Simulation summary

rev-vdW-DF2 gives CH2C(O)CHC(CH)O adsorbed on Ru(0001) precovered with 3.9 O per nm² (1.02 nm² cell) a net atoms-in-molecules (AIM) charge of the adsorbate of -1.12 e, a work function change upon adsorption, ΔΦ of -0.21 eV and a wavenumber of the stiffest harmonic adsorbate mode of 3106 1/cm.